| Compound | System | Theory | Remark | Result |
|---|---|---|---|---|
| reaction Ni(iPr-dad)* → Ni* + iPr-dad* on Ni/Si-terminated NiSi(111) | iPr-dad: 1,4-diisopropyl-1,4-diazabutadiene | r2SCAN+rVV10//rev-vdW-DF2 | this method puts whole depositions too far uphill; the surface itself rearranges | energy of reaction with all species adsorbed separately -0.65 eV |
| amorphous In-Ga-Zn-O (In:Ga:Zn = 1:1:4) | Zn atom (bonded to 4 O; 3.61 Å from the defect) at interstitial H (charge -1; as a hydroxyl; nearest metals Ga at 2.5 Å, Zn at 2.6 Å, Zn at 2.6 Å, In at 2.6 Å and Zn at 2.7 Å) | HSE06 on r2SCAN geometries | such values missed their lab check; a learned potential made the glass; it may ionize in a larger cell; metals trap two of the electrons, and in HSE06 such forms are almost never as stable as charge +1 | C_Q (e²qQ/h) of ⁶⁷Zn 11.2 MHz |